Relaxed structures from a DFT study of an As vacancy near the interface of pseudomorphic Al0.25Ga0.75As on GaAs(001)

They can include metastable forms and reference structures, such as a clean host or a free molecule. Learned potentials proposed many of the starting structures, and made any amorphous part.

A periodic cell (Al24As191Ga168, net moment 1 μB), relaxed in HSE06:
383
Lattice="11.3359 11.3359 0 -11.3359 11.3359 0 0 0 34.0223" pbc="T T T"
As -1.414 4.249 0.688
As -4.252 7.081 0.689
As 1.418 7.081 0.691
As -7.082 9.917 0.688
As -1.414 9.918 0.693
As 4.255 9.918 0.691
As -9.918 12.746 0.683
As -4.25 12.749 0.691
As 1.417 12.75 0.693
As 7.086 12.75 0.688
As -7.08 15.585 0.688
As -1.413 15.586 0.692
As 4.255 15.587 0.689
As -4.249 18.416 0.689
As 1.418 18.418 0.688
As -1.41 21.254 0.684
Ga 0.002 2.83 2.108
Ga -2.833 5.666 2.111
Ga 2.836 5.665 2.111
Ga -5.668 8.501 2.112
Ga 0.001 8.5 2.113
Ga 5.671 8.499 2.111
Ga -8.501 11.334 2.11
Ga -2.833 11.334 2.115
Ga 2.836 11.335 2.113
Ga 8.506 11.334 2.108
Ga -5.666 14.168 2.113
Ga 0.001 14.169 2.115
Ga 5.67 14.169 2.111
Ga -2.832 17.002 2.113
Ga 2.835 17.004 2.113
Ga 0.002 19.837 2.11
As -1.416 1.416 3.529
As -4.253 4.253 3.53
As 1.415 4.25 3.529
As -7.086 7.086 3.533
As -1.418 7.084 3.53
As 4.251 7.085 3.53
As -9.921 9.921 3.531
As -4.255 9.921 3.533
As 1.415 9.921 3.531
As 7.085 9.921 3.529
As -7.087 12.752 3.531
As -1.418 12.754 3.533
As 4.251 12.754 3.53
As -4.253 15.589 3.531
As 1.415 15.591 3.533
As -1.416 18.423 3.531
Ga -2.835 2.835 4.948
Ga -0.002 5.668 4.949
Ga 2.833 8.503 4.948
Ga 5.668 11.338 4.949
Ga -0.002 0.002 4.951
Ga 2.832 2.835 4.95
Ga -5.67 5.67 4.952
Ga 5.666 5.67 4.951
Ga -8.505 8.505 4.953
Ga -2.836 8.503 4.95
Ga 8.501 8.505 4.95
Ga -5.672 11.338 4.954
Ga -0.002 11.338 4.951
Ga -2.837 14.173 4.952
Ga 2.833 14.173 4.95
Ga -0.002 17.009 4.955
As 1.412 1.422 6.371
As -1.421 4.255 6.369
As 4.246 4.255 6.369
As -4.255 7.089 6.371
As 1.413 7.089 6.367
As 7.081 7.09 6.369
As -7.092 9.924 6.375
As -1.422 9.923 6.369
As 4.247 9.923 6.367
As 9.915 9.924 6.371
As -4.257 12.759 6.372
As 1.413 12.758 6.369
As 7.082 12.758 6.369
As -1.423 15.593 6.372
As 4.247 15.592 6.371
As 1.412 18.429 6.376
Ga -0.005 2.84 7.79
Ga -2.838 5.672 7.79
Ga 2.829 5.674 7.788
Ga -5.673 8.507 7.791
Ga -0.004 8.507 7.787
Ga 5.663 8.508 7.788
Ga -8.511 11.343 7.797
Ga -2.839 11.341 7.789
Ga 2.83 11.341 7.787
Ga 8.496 11.342 7.79
Ga -5.675 14.177 7.792
Ga -0.005 14.175 7.789
Ga 5.664 14.175 7.79
Ga -2.841 17.011 7.792
Ga 2.83 17.009 7.792
Ga -0.007 19.848 7.797
As -1.425 1.426 9.21
As -4.256 4.257 9.211
As 1.409 4.261 9.208
As -7.09 7.091 9.212
As -1.423 7.093 9.207
As 4.242 7.094 9.207
As -9.931 9.933 9.222
As -4.257 9.926 9.209
As 1.41 9.926 9.206
As 7.076 9.927 9.208
As -7.095 12.765 9.213
As -1.424 12.761 9.207
As 4.244 12.759 9.207
As -4.262 15.598 9.213
As 1.41 15.594 9.209
As -1.428 18.431 9.213
Ga -0.016 0.018 10.644
Ga -2.84 2.841 10.633
Ga 2.824 2.849 10.633
Ga -5.673 5.674 10.633
Ga -0.005 5.68 10.629
Ga 5.655 5.682 10.633
Ga -8.509 8.51 10.631
Ga -2.838 8.511 10.628
Ga 2.826 8.511 10.628
Ga 8.487 8.513 10.633
Ga -5.675 11.345 10.626
Ga -0.007 11.344 10.626
Ga 5.657 11.342 10.629
Ga -2.842 14.179 10.626
Ga 2.826 14.175 10.628
Ga -0.009 17.012 10.626
As -1.422 4.264 12.049
As -4.253 7.094 12.049
As 1.407 7.099 12.049
As -7.091 9.93 12.047
As -1.424 9.93 12.046
As 4.237 9.93 12.049
As -4.262 12.765 12.045
As 1.407 12.761 12.046
As 7.074 12.76 12.048
As -1.428 15.598 12.044
As 4.243 15.591 12.048
As 1.408 18.428 12.046
As 1.403 1.444 12.06
As 4.232 4.273 12.056
As 7.063 7.104 12.056
As 9.895 9.934 12.058
Ga -0.006 2.871 13.49
Ga -2.835 5.679 13.471
Ga 2.817 5.693 13.485
Ga -5.67 8.513 13.466
Ga -0.003 8.521 13.472
Ga 5.644 8.519 13.484
Ga -8.513 11.349 13.46
Ga -2.843 11.348 13.463
Ga 2.816 11.34 13.472
Ga 8.47 11.344 13.487
Ga -5.682 14.185 13.458
Ga -0.011 14.18 13.463
Ga 5.659 14.172 13.47
Ga -2.848 17.018 13.459
Ga 2.824 17.007 13.465
Ga -0.012 19.849 13.459
As -1.425 1.427 14.882
As -4.257 4.258 14.88
As 1.395 4.308 14.928
As -7.09 7.091 14.875
As -1.418 7.102 14.89
As 4.215 7.122 14.915
As -9.925 9.926 14.875
As -4.251 9.929 14.887
As 1.405 9.932 14.899
As 7.035 9.94 14.923
As -7.101 12.77 14.875
As -1.431 12.767 14.879
As 4.236 12.756 14.888
As -4.271 15.608 14.876
As 1.409 15.588 14.886
As -1.432 18.436 14.875
Ga -0.005 0.006 16.291
Ga -2.839 2.843 16.296
Ga 2.822 2.854 16.296
Ga -5.674 5.675 16.294
Ga 5.647 5.69 16.293
Ga -8.507 8.507 16.292
Ga -2.827 8.512 16.313
Ga 8.485 8.514 16.295
Ga -5.684 11.347 16.285
Ga -0.02 11.355 16.308
Ga -2.852 14.188 16.286
Ga 2.826 14.164 16.311
Ga -0.01 17.018 16.285
Ga -0.003 5.757 16.379
Ga 2.803 8.532 16.368
Ga 5.591 11.342 16.369
As 1.413 1.422 17.707
As -1.421 4.262 17.717
As 4.229 4.28 17.716
As -4.256 7.09 17.71
As 7.061 7.105 17.715
As -7.087 9.923 17.706
As -1.411 9.932 17.735
As 9.916 9.924 17.707
As 1.406 12.747 17.732
As -4.28 12.775 17.695
As 7.078 12.759 17.716
As -1.437 15.613 17.695
As 4.248 15.592 17.71
As 1.414 18.422 17.706
As 4.116 9.986 17.847
As 1.346 7.239 17.863
Ga -0.006 2.834 19.122
Ga -2.837 5.676 19.125
Ga 2.775 5.689 19.108
Ga -5.666 8.51 19.128
Ga 5.653 8.559 19.107
Ga -8.505 11.337 19.119
Ga 8.505 11.344 19.122
Ga -2.852 11.359 19.09
Ga -5.687 14.184 19.121
Ga -0.021 14.184 19.092
Ga 5.664 14.175 19.123
Ga -2.845 17.02 19.12
Ga 2.826 17.001 19.128
Ga 0 19.841 19.119
Ga 0.019 8.79 19.436
Ga 2.579 11.315 19.407
As -1.415 1.416 20.547
As 1.416 4.242 20.546
As -4.255 4.257 20.547
As 4.296 7.042 20.506
As -7.085 7.084 20.538
As -1.423 7.089 20.549
As -9.919 9.919 20.541
As -4.235 9.916 20.536
As 7.098 9.92 20.546
As -7.081 12.746 20.539
As -1.35 12.683 20.497
As 4.252 12.76 20.548
As -4.212 15.548 20.534
As 1.42 15.569 20.535
As -1.409 18.416 20.539
Al 0.27 11.036 21.448
Al -0.024 5.649 21.929
Al -5.657 11.321 21.941
Al 5.69 11.359 21.929
Ga -2.77 14.104 21.938
Al 0.015 16.991 21.941
Ga -2.836 2.836 21.956
Ga -8.499 8.498 21.956
Ga -2.824 8.488 21.974
Al -11.333 11.333 21.954
Ga -8.498 14.155 21.954
Ga 2.842 14.152 21.971
Al -5.62 16.957 21.96
Al 5.663 17.004 21.955
Ga -2.818 19.834 21.954
Ga 3.089 8.249 22.192
As -1.278 9.942 23.204
As 1.389 12.598 23.192
As -4.224 12.724 23.349
As -1.389 15.557 23.348
As -1.414 4.248 23.378
As 1.387 7.047 23.389
As -4.26 7.08 23.375
As -7.076 9.916 23.367
As 4.292 9.949 23.39
As -9.917 12.743 23.373
As 7.089 12.75 23.378
As -7.062 15.564 23.366
As 4.251 15.59 23.373
As -4.227 18.397 23.366
As 1.419 18.41 23.367
As -1.406 21.252 23.373
Ga -2.741 11.302 24.695
Ga 0.032 14.068 24.688
Ga 0.002 2.824 24.787
Ga 2.864 5.63 24.802
Ga -2.838 5.667 24.787
Ga -5.664 8.497 24.792
Ga -0.017 8.539 24.764
Ga 5.708 8.47 24.803
Ga -8.493 11.326 24.786
Ga 8.513 11.333 24.787
Ga 2.795 11.351 24.762
Ga -5.636 14.141 24.78
Ga 5.667 14.172 24.787
Ga -2.805 16.97 24.78
Ga 2.837 16.996 24.791
Ga 0.01 19.828 24.786
As -1.409 1.408 26.213
As -4.249 4.247 26.21
As 1.421 4.237 26.211
As -1.403 7.086 26.188
As 4.265 7.071 26.21
As -9.913 9.912 26.208
As -4.198 9.919 26.155
As 1.425 9.91 26.199
As 7.099 9.914 26.211
As -7.064 12.737 26.2
As -1.388 12.722 26.173
As 4.247 12.737 26.186
As 1.414 15.528 26.151
As -4.235 15.57 26.2
As -1.401 18.399 26.2
As 4.255 18.413 26.21
Ga -2.831 2.829 27.623
Al -5.664 5.663 27.623
Al 0.008 5.671 27.613
Ga -8.494 8.493 27.625
Ga -2.824 8.498 27.61
Ga 2.84 8.495 27.622
Al -11.327 11.326 27.622
Al -5.627 11.318 27.592
Al 0.011 11.324 27.617
Al 5.663 11.327 27.612
Ga -2.809 14.144 27.601
Ga -8.482 14.155 27.621
Ga 2.837 14.158 27.609
Al -5.65 16.985 27.62
Al 0.017 16.96 27.59
Ga -2.819 19.817 27.621
As -1.406 4.252 29.031
As -4.243 7.08 29.031
As 1.423 7.076 29.037
As -7.059 9.916 29.02
As -1.406 9.912 29.034
As 4.259 9.912 29.037
As -9.91 12.743 29.035
As -4.234 12.738 29.026
As 1.423 12.741 29.034
As 7.083 12.741 29.03
As -7.071 15.579 29.037
As -1.402 15.57 29.026
As 4.254 15.577 29.03
As -4.244 18.407 29.037
As 1.418 18.392 29.019
As -1.407 21.246 29.035
Ga -8.483 11.327 30.447
Ga 0.008 19.817 30.447
Ga 0.009 2.83 30.453
Ga -2.827 5.665 30.454
Ga 2.843 5.66 30.457
Ga -5.659 8.497 30.454
Ga 0.006 8.496 30.459
Ga 5.676 8.492 30.457
Ga -2.823 11.327 30.457
Ga 2.839 11.329 30.459
Ga 8.505 11.327 30.452
Ga -5.652 14.157 30.451
Ga 0.009 14.158 30.457
Ga 5.67 14.162 30.454
Ga -2.821 16.988 30.451
Ga 2.838 16.994 30.453
As -1.41 1.41 31.87
As -4.249 4.248 31.872
As 1.421 4.248 31.877
As -7.078 7.077 31.871
As -1.41 7.078 31.879
As 4.259 7.076 31.878
As -9.911 9.91 31.863
As -4.247 9.916 31.877
As 1.42 9.916 31.88
As 7.087 9.915 31.877
As -7.073 12.744 31.874
As -1.408 12.744 31.879
As 4.257 12.745 31.879
As -4.245 15.58 31.875
As 1.419 15.582 31.877
As -1.409 18.408 31.874
Ga -2.83 2.829 33.29
Al -5.664 5.664 33.292
Al 0.005 5.663 33.296
Ga -8.497 8.496 33.29
Ga -2.83 8.498 33.296
Ga 2.839 8.497 33.296
Al -11.328 11.327 33.283
Al -5.662 11.33 33.296
Al 0.005 11.331 33.299
Al 5.672 11.331 33.296
Ga -8.495 14.164 33.291
Ga -2.828 14.163 33.296
Ga 2.838 14.165 33.296
Al -5.661 16.996 33.294
Al 0.005 16.997 33.296
Ga -2.828 19.83 33.291

A periodic cell (Al24As191Ga168, charge -1), relaxed in HSE06:
383
Lattice="11.3359 11.3359 0 -11.3359 11.3359 0 0 0 34.0223" pbc="T T T"
As -1.413 4.249 0.687
As -4.251 7.081 0.69
As 1.419 7.081 0.69
As -7.081 9.917 0.688
As -1.414 9.918 0.693
As 4.255 9.918 0.69
As -9.917 12.746 0.684
As -4.249 12.749 0.692
As 1.418 12.75 0.693
As 7.087 12.749 0.687
As -7.079 15.585 0.689
As -1.413 15.585 0.692
As 4.255 15.587 0.689
As -4.249 18.415 0.689
As 1.419 18.417 0.688
As -1.41 21.253 0.684
Ga 0.002 2.83 2.108
Ga -2.833 5.666 2.111
Ga 2.837 5.665 2.111
Ga -5.667 8.501 2.113
Ga 0.002 8.5 2.113
Ga 5.671 8.499 2.111
Ga -8.501 11.334 2.111
Ga -2.833 11.334 2.115
Ga 2.836 11.334 2.113
Ga 8.506 11.333 2.108
Ga -5.666 14.168 2.113
Ga 0.002 14.169 2.115
Ga 5.67 14.169 2.111
Ga -2.832 17.002 2.113
Ga 2.836 17.003 2.113
Ga 0.002 19.837 2.111
As -1.417 1.417 3.529
As -4.253 4.253 3.531
As 1.415 4.251 3.529
As -7.087 7.087 3.535
As -1.418 7.085 3.531
As 4.251 7.085 3.53
As -9.921 9.921 3.532
As -4.255 9.921 3.535
As 1.415 9.921 3.532
As 7.085 9.921 3.529
As -7.086 12.753 3.532
As -1.418 12.754 3.535
As 4.251 12.754 3.531
As -4.253 15.589 3.533
As 1.415 15.591 3.535
As -1.417 18.422 3.532
Ga -0.002 0.002 4.953
Ga -2.835 2.835 4.95
Ga 2.831 2.836 4.951
Ga -5.67 5.67 4.954
Ga -0.002 5.669 4.951
Ga 5.666 5.67 4.953
Ga -8.505 8.505 4.956
Ga -2.836 8.503 4.953
Ga 2.832 8.504 4.95
Ga 8.5 8.505 4.951
Ga -5.672 11.339 4.957
Ga -0.002 11.338 4.954
Ga 5.667 11.338 4.951
Ga -2.837 14.173 4.955
Ga 2.833 14.172 4.953
Ga -0.003 17.008 4.957
As 1.411 1.423 6.371
As -1.422 4.255 6.37
As 4.245 4.257 6.37
As -4.255 7.089 6.373
As 1.412 7.09 6.369
As 7.08 7.091 6.37
As -7.093 9.926 6.378
As -1.422 9.923 6.371
As 4.246 9.924 6.369
As 9.913 9.925 6.371
As -4.258 12.76 6.374
As 1.413 12.758 6.371
As 7.081 12.758 6.37
As -1.424 15.593 6.374
As 4.247 15.591 6.373
As 1.41 18.429 6.378
Ga -0.006 2.841 7.794
Ga -2.838 5.673 7.795
Ga 2.828 5.675 7.792
Ga -5.673 8.507 7.796
Ga -0.004 8.508 7.792
Ga 5.661 8.508 7.792
Ga -8.512 11.346 7.8
Ga -2.839 11.342 7.793
Ga 2.828 11.341 7.792
Ga 8.495 11.342 7.794
Ga -5.676 14.179 7.796
Ga -0.006 14.175 7.793
Ga 5.663 14.174 7.795
Ga -2.843 17.012 7.796
Ga 2.829 17.009 7.796
Ga -0.01 19.848 7.8
As -1.427 1.427 9.21
As -4.257 4.257 9.213
As 1.408 4.263 9.21
As -7.091 7.091 9.214
As -1.423 7.093 9.21
As 4.24 7.096 9.21
As -9.936 9.936 9.221
As -4.258 9.927 9.212
As 1.409 9.927 9.211
As 7.073 9.928 9.21
As -7.096 12.768 9.216
As -1.425 12.761 9.211
As 4.242 12.759 9.21
As -4.265 15.601 9.216
As 1.409 15.593 9.212
As -1.432 18.432 9.216
Ga -2.841 2.841 10.638
Ga 2.823 2.853 10.64
Ga -5.673 5.673 10.637
Ga -0.005 5.682 10.636
Ga 5.652 5.684 10.64
Ga -8.513 8.513 10.629
Ga -2.838 8.512 10.635
Ga 2.824 8.512 10.637
Ga 8.483 8.513 10.64
Ga -5.676 11.348 10.63
Ga -0.009 11.345 10.635
Ga 5.654 11.341 10.636
Ga -2.845 14.181 10.631
Ga 2.824 14.174 10.635
Ga -0.012 17.012 10.63
Ga -0.02 0.02 10.65
As -7.096 9.932 12.043
As -4.263 12.767 12.048
As -1.431 15.599 12.048
As 1.404 18.432 12.043
As 1.401 1.446 12.062
As -1.424 4.264 12.05
As 4.228 4.279 12.063
As -4.254 7.093 12.051
As 1.405 7.102 12.056
As 7.057 7.108 12.063
As -1.424 9.93 12.053
As 4.234 9.931 12.056
As 9.889 9.935 12.062
As 1.406 12.76 12.053
As 7.072 12.759 12.05
As 4.243 15.59 12.05
Ga -0.006 2.875 13.498
Ga -2.833 5.679 13.478
Ga 2.815 5.701 13.502
Ga -5.675 8.515 13.463
Ga -0.003 8.523 13.488
Ga 5.635 8.521 13.502
Ga 2.813 11.339 13.488
Ga 8.461 11.342 13.498
Ga -8.515 11.351 13.463
Ga -2.844 11.35 13.472
Ga -5.684 14.188 13.464
Ga -0.014 14.18 13.472
Ga 5.656 14.169 13.478
Ga -2.853 17.02 13.464
Ga 2.82 17.011 13.463
Ga -0.015 19.851 13.463
As -1.425 1.425 14.88
As -4.258 4.257 14.88
As 1.389 4.315 14.938
As -7.092 7.092 14.871
As -1.42 7.1 14.895
As 4.201 7.136 14.938
As -9.925 9.925 14.876
As -4.261 9.928 14.88
As 1.404 9.932 14.915
As 7.021 9.947 14.938
As -7.105 12.772 14.877
As -1.428 12.764 14.889
As 4.237 12.756 14.895
As -4.275 15.611 14.88
As 1.408 15.596 14.88
As -1.436 18.44 14.877
Ga -0.006 0.006 16.294
Ga -2.839 2.838 16.297
Ga 2.82 2.859 16.3
Ga -5.677 5.677 16.296
Ga 5.641 5.695 16.3
Ga -8.506 8.505 16.295
Ga -2.83 8.521 16.31
Ga 8.477 8.516 16.3
Ga -5.684 11.348 16.285
Ga -0.018 11.355 16.336
Ga -2.853 14.189 16.289
Ga 2.815 14.167 16.309
Ga -0.013 17.02 16.285
Ga 0.004 5.774 16.404
Ga 2.79 8.546 16.419
Ga 5.562 11.332 16.405
As 1.412 1.421 17.71
As -1.425 4.259 17.714
As 4.225 4.283 17.724
As -4.256 7.086 17.705
As 7.053 7.111 17.724
As -7.084 9.92 17.707
As -1.408 9.902 17.734
As 9.915 9.924 17.709
As 1.434 12.746 17.732
As -4.28 12.773 17.694
As 7.077 12.761 17.714
As -1.437 15.616 17.694
As 4.25 15.592 17.705
As 1.416 18.419 17.707
As 1.308 7.266 17.905
As 4.07 10.028 17.905
Ga -0.01 2.836 19.123
Ga -2.852 5.659 19.128
Ga 2.759 5.703 19.101
Ga -5.656 8.507 19.131
Ga 5.633 8.578 19.102
Ga -8.502 11.335 19.119
Ga -2.837 11.348 19.073
Ga 8.5 11.346 19.123
Ga -5.684 14.184 19.12
Ga -0.013 14.173 19.073
Ga 5.677 14.188 19.128
Ga -2.848 17.019 19.12
Ga 2.829 16.992 19.131
Ga 0.001 19.838 19.119
Ga -0.028 8.825 19.567
Ga 2.51 11.366 19.566
As -1.416 1.416 20.549
As 1.416 4.24 20.547
As -1.458 7.046 20.542
As 4.302 7.034 20.504
As -7.082 7.082 20.537
As -9.917 9.917 20.542
As -4.22 9.91 20.535
As 7.096 9.92 20.547
As -1.309 12.645 20.477
As -7.076 12.741 20.54
As 4.29 12.795 20.542
As -4.194 15.53 20.538
As 1.426 15.556 20.535
As -1.405 18.412 20.54
As -4.257 4.257 20.552
Al 0.399 10.939 21.244
Al -0.037 5.644 21.922
Al -5.644 11.313 21.935
Al 5.692 11.373 21.922
Ga -2.732 14.068 21.922
Ga -8.497 14.153 21.949
Al 0.023 16.98 21.935
Ga -2.817 19.833 21.949
Ga -2.837 2.837 21.959
Al -5.67 5.67 21.961
Ga -8.495 8.495 21.955
Ga -2.801 8.483 21.984
Al -11.332 11.332 21.953
Ga 2.853 14.138 21.984
Al -5.61 16.946 21.952
Ga 3.099 8.235 22.197
As -1.237 9.963 23.162
As 1.374 12.574 23.163
As -4.207 12.713 23.344
As -1.377 15.543 23.344
As -1.413 4.242 23.385
As 1.381 7.044 23.384
As -4.259 7.084 23.38
As -7.07 9.914 23.365
As 4.291 9.955 23.383
As -9.914 12.741 23.373
As 7.093 12.749 23.385
As -7.057 15.559 23.363
As 4.252 15.595 23.38
As -4.223 18.393 23.363
As 1.422 18.406 23.365
As -1.405 21.25 23.373
Ga -0.031 8.552 24.745
Ga -2.713 11.276 24.673
Ga 2.784 11.367 24.745
Ga 0.06 14.049 24.673
Ga 0.003 2.82 24.788
Ga 2.863 5.629 24.791
Ga -2.838 5.669 24.787
Ga -5.66 8.496 24.795
Ga 5.707 8.473 24.79
Ga -8.488 11.322 24.782
Ga 8.516 11.333 24.788
Ga -5.623 14.133 24.767
Ga 5.667 14.174 24.787
Ga -2.797 16.959 24.767
Ga 2.84 16.996 24.795
Ga 0.014 19.824 24.782
As -1.404 1.405 26.219
As -4.247 4.247 26.213
As 1.425 4.236 26.209
As -7.079 7.079 26.216
As -1.397 7.086 26.185
As 4.266 7.07 26.202
As -9.91 9.91 26.206
As -4.191 9.921 26.152
As 1.426 9.909 26.189
As 7.1 9.911 26.209
As -7.057 12.734 26.195
As -1.383 12.719 26.163
As 4.25 12.733 26.185
As 1.415 15.527 26.152
As -4.231 15.567 26.195
As -1.398 18.393 26.195
Ga -2.829 2.829 27.622
Al -5.663 5.663 27.624
Al 0.01 5.671 27.608
Ga -8.493 8.493 27.625
Ga -2.821 8.496 27.603
Ga 2.839 8.497 27.61
Al -11.322 11.323 27.622
Al -5.621 11.316 27.587
Al 0.014 11.322 27.606
Al 5.665 11.326 27.608
Ga -2.801 14.137 27.588
Ga -8.477 14.153 27.613
Ga 2.84 14.157 27.603
Al -5.648 16.984 27.61
Al 0.02 16.957 27.587
Ga -2.817 19.813 27.613
As -1.403 4.252 29.031
As -4.24 7.08 29.032
As 1.426 7.076 29.034
As -7.056 9.917 29.02
As -1.403 9.911 29.03
As 4.26 9.91 29.034
As -9.905 12.742 29.034
As -4.23 12.738 29.023
As 1.425 12.739 29.031
As 7.085 12.739 29.031
As -7.068 15.579 29.033
As -1.402 15.567 29.023
As 4.256 15.576 29.032
As -4.243 18.404 29.033
As 1.419 18.392 29.02
As -1.406 21.241 29.034
Ga 0.011 2.829 30.449
Ga -8.479 11.327 30.446
Ga 8.507 11.325 30.449
Ga -5.649 14.156 30.446
Ga -2.82 16.985 30.446
Ga 0.009 19.816 30.446
Ga -2.825 5.664 30.452
Ga 2.845 5.66 30.451
Ga -5.656 8.496 30.451
Ga 0.008 8.496 30.453
Ga 5.676 8.491 30.451
Ga -2.82 11.325 30.451
Ga 2.84 11.328 30.454
Ga 0.011 14.156 30.451
Ga 5.672 14.161 30.452
Ga 2.84 16.992 30.451
As -1.408 1.408 31.869
As -4.248 4.248 31.872
As 1.423 4.248 31.876
As -7.076 7.077 31.872
As -1.407 7.078 31.878
As 4.26 7.076 31.876
As -9.91 9.91 31.863
As -4.245 9.916 31.877
As 1.421 9.915 31.879
As 7.088 9.913 31.876
As -7.07 12.745 31.874
As -1.407 12.743 31.878
As 4.258 12.743 31.878
As -4.244 15.58 31.874
As 1.419 15.581 31.877
As -1.409 18.406 31.874
Ga -2.828 2.828 33.288
Al -5.663 5.663 33.291
Al 0.006 5.663 33.294
Ga -8.496 8.496 33.289
Ga -2.829 8.498 33.294
Ga 2.84 8.496 33.293
Al -11.327 11.327 33.283
Al -5.66 11.33 33.295
Al 0.006 11.331 33.297
Al 5.673 11.33 33.294
Ga -8.493 14.164 33.289
Ga -2.827 14.163 33.294
Ga 2.838 14.165 33.294
Al -5.66 16.996 33.292
Al 0.006 16.996 33.295
Ga -2.828 19.829 33.29
